We ran LC-ωPBE-D3(BJ)/SMD//B3LYP-D4 on the aqueous cleavage of the Ge-Si bond of Ge(SiH3)(OH)2-SiH3 (a cluster model of SiGe) by HF2⁻ (1 further explicit water, etchant at 1 mol/L, associative path) (remark: this method missed its lab check; no saddle was found, so a constrained structure stands in for it; with so few waters the separated reactants lie too high, so the etchant seems too reactive) and found that its ΔG of TS2 vs. separated reactants (Ge–Si cleavage, 25 °C) is 149.9 kJ mol⁻¹.
We ran ωB97M-V/SMD//B3LYP-D4 on solution-phase Si–Br scission by NH$_{3}$ (halogen-etched silicon model cluster Si(SiH$_{3}$)$_{3}$–Br, water as solvent) (plus 3 explicit H2O, etchant conc. 1 M, proceeding associatively) (remark: this method missed its lab check; no saddle was found, so a constrained structure stands in for it) and found that its ΔG of TS2 vs. separated reactants (Si–Br cleavage, 25 °C) is 29.1 kJ mol⁻¹.
We ran PBE0-D3(BJ)/SMD//B3LYP-D4 on the aqueous cleavage of the Si-O bond of Si(OH)2-O in the ring Si(OH)2O(Si(OH)2O)3 (a cluster model of SiO2) by HF (plus 3 explicit H2O, etchant conc. 1 M, proceeding associatively) (remark: this method missed its lab check; in ωB97M-V/SMD it lies below a neighboring minimum, so is no barrier from that side) and found that its G(TS2) − G(separated reactants) for H transfer at 25 °C is 28.4 kJ mol⁻¹ and its Gibbs free energy of TS3 (H transfer) relative to the separated reactants at 25 °C is 32.5 kJ mol⁻¹.
When the wet chemical oxidation of the Si-Sn bond in SiGeSn (cluster model Si(OH)$_{3}$-SnH$_{3}$) by HO$_{2}$⁻ in water (microsolvated by 3 additional H2O, c(etchant) = 1 mol/L, oxidation in multiple steps) is calculated with LC-ωPBE-D3(BJ)/SMD//B3LYP-D4 (remark: this method missed its lab check; in ωB97M-V/SMD it lies below a neighboring minimum, so is no barrier from that side), the ΔG(TS2) vs. separated reactants (Sn–O forming, Si–Sn and O–O breaking, H transfer, 25 °C) is 18.5 kJ mol⁻¹.
We ran r2SCAN-D4/SMD//B3LYP-D4 on the aqueous cleavage of the Si-O bond of Si(OSiH3)(OH)2-OSiH3 (a cluster model of SiO2) by water (helped by H2PO4⁻) (3 further explicit waters, etchant at 1 mol/L, associative path) (remark: this method missed its lab check; in ωB97M-V/SMD it lies below a neighboring minimum, so is no barrier from that side) and found that its G(TS2) − G(separated reactants) for H transfer at 25 °C is 44.1 kJ mol⁻¹.
When the reaction of PO(OH)$_{2}$-OPO(OH)$_{2}$ (phosphosilicate glass model cluster) with HF in water to break the P–O bond (plus 3 explicit H2O, etchant conc. 1 M, proceeding associatively) is calculated with LC-ωPBE-D3(BJ)/SMD//B3LYP-D4 (remark: this method missed its lab check; in ωB97M-V/SMD it lies below a neighboring minimum, so is no barrier from that side), the G(TS2) − G(separated reactants) for H transfer at 25 °C is 29.5 kJ mol⁻¹.
When the aqueous cleavage of the Si-Sb bond of SiH2(OH)-SbH2 (a cluster model of antimony-doped silicon) by HF2⁻ (plus 3 explicit H2O, etchant conc. 1 M, proceeding associatively) is calculated with LC-ωPBE-D3(BJ)/SMD//B3LYP-D4 (remark: this method missed its lab check; in ωB97M-V/SMD it lies below a neighboring minimum, so is no barrier from that side), the ΔG$_{TS2}$ (Si-Sb breaking + H transfer, T = 25 °C, relative to the free reactants) is 39.2 kJ mol⁻¹.
We ran LC-ωPBE-D3(BJ)/SMD//B3LYP-D4 on the aqueous cleavage of the Si-O bond of Si(OH)2-O in the ring Si(OH)2O(Si(OH)2O) (a cluster model of strained SiO2) by HF with H3O⁺ (associative route in 1 M pre-associated etchant with 3 extra explicit solvent waters) (remark: this method missed its lab check; a structure keeps a stray imaginary mode) and found that its Gibbs free energy ΔG at 25 °C of the second transition state, involving cleavage of the Si–O bond and 3 hydrogen transfers, referenced to infinitely separated reactants is 8.9 kJ mol⁻¹.
When the aqueous-phase water attack that breaks the Si-N bond of the Si oxynitride model cluster Si(OSiH$_{3}$)$_{2}$(OH)-NHSiH$_{3}$ (3 additional explicit water molecules, pure water, associative mechanism) is calculated with ωB97M-V/C-PCM//B3LYP-D4 (remark: this method missed its lab check; in ωB97M-V/SMD it lies below a neighboring minimum, so is no barrier from that side), the G(TS2) − G(separated reactants) for H transfer at 25 °C is 85.5 kJ mol⁻¹, the Gibbs free energy of TS3 (H transfer) relative to the separated reactants at 25 °C is 85.3 kJ mol⁻¹ and the ΔG(TS4) vs. separated reactants (Si–N cleavage, 25 °C) is 24.0 kJ mol⁻¹.
We ran ωB97M-V/C-PCM//B3LYP-D4 on the aqueous reaction Si(NHSiH$_{3}$)$_{2}$F-NHSiH$_{3}$ + HF + CH3COOH (Si–N cleavage, silicon nitride cluster model) (associative route in 1 M pre-associated etchant with 3 extra explicit solvent waters) (remark: this method missed its lab check; in ωB97M-V/SMD it lies below a neighboring minimum, so is no barrier from that side) and found that its G(TS2) − G(separated reactants) for H transfer at 25 °C is 29.9 kJ mol⁻¹.
When rupture of the silicon–oxygen bond of the low-k organosilicate model compound Si(CH$_{3}$)$_{3}$-OSiH$_{3}$ by the HF$_{2}$⁻ anion in an aqueous medium (plus 3 explicit H2O, etchant conc. 1 M, proceeding associatively) is calculated with LC-ωPBE-D3(BJ)/SMD//B3LYP-D4 (remark: this method missed its lab check; in ωB97M-V/SMD it lies below a neighboring minimum, so is no barrier from that side), the ΔG$_{TS2}$ (Si-O breaking + H transfer, T = 25 °C, relative to the free reactants) is 80.9 kJ mol⁻¹.
When the aqueous cleavage of the Si-Si bond of Si(SiH3)2(OH)-SiH3 (a cluster model of silicon) by F⁻ with NH4⁺ (3 further explicit waters, etchant at 1 mol/L, its parts already together, associative path) is calculated with ωB97M-V/C-PCM//B3LYP-D4 (remark: this method missed its lab check; in ωB97M-V/SMD it lies below a neighboring minimum, so is no barrier from that side), the G$_{rel}$ of the second TS (Si–Si bond rupture, 25 °C, zero at the isolated reactants) is 61.5 kJ mol⁻¹ and the Gibbs free energy of TS3 (H transfer) relative to the separated reactants at 25 °C is 57.7 kJ mol⁻¹.
When water-induced Ge–Ge bond scission in the GeH(GeH$_{3}$)(OH)-GeH$_{3}$ cluster model of germanium in aqueous solution (direct reaction in pure water with 3 more waters included explicitly, no intermediate adduct) is calculated with LC-ωPBE-D3(BJ)/SMD//B3LYP-D4 (remark: this method missed its lab check; in ωB97M-V/SMD it lies below a neighboring minimum, so is no barrier from that side), the G(TS2) − G(separated reactants) for H transfer at 25 °C is 134.5 kJ mol⁻¹.
We ran LC-ωPBE-D3(BJ)/SMD//B3LYP-D4 on the aqueous cleavage of the Si-N bond of Si(NHSiH3)2(OH)-NHSiH3 (a cluster model of silicon nitride) by water (helped by NH4⁺) (plus 3 explicit H2O, etchant conc. 1 M, proceeding associatively) (remark: this method missed its lab check; in ωB97M-V/SMD it lies below a neighboring minimum, so is no barrier from that side) and found that its ΔG of TS2 vs. separated reactants (Si–N cleavage, 25 °C) is 40.7 kJ mol⁻¹.
We ran ωB97M-V/C-PCM//B3LYP-D4 on the aqueous etch step in which acid hydrolysis with H$_{3}$O⁺ breaks the Si-N bond of Si(OH)$_{2}$-NH in silicon nitride modeled as the ring cluster Si(OH)$_{2}$NH(SiH$_{2}$NH) (plus 3 explicit H2O, etchant conc. 1 M, proceeding associatively) (remark: this method missed its lab check; in ωB97M-V/SMD it lies below a neighboring minimum, so is no barrier from that side) and found that its ΔG$_{TS2}$ (Si-N breaking + H transfer, T = 25 °C, relative to the free reactants) is -34.6 kJ mol⁻¹.
When Si-Ge bond breaking by HF(aq) in SiGe modeled as a Si(GeH$_{3}$)(OH)$_{2}$-GeH$_{3}$ cluster (plus 3 explicit H2O, etchant conc. 1 M, proceeding associatively) is calculated with DLPNO-CCSD(T)/CBS//B3LYP-D4 plus ωB97M-V/SMD solvation (remark: this method missed its lab check; the vibrations don't confirm a saddle), the ΔG of TS2 vs. separated reactants (Si–Ge cleavage, 25 °C) is 62.8 kJ mol⁻¹.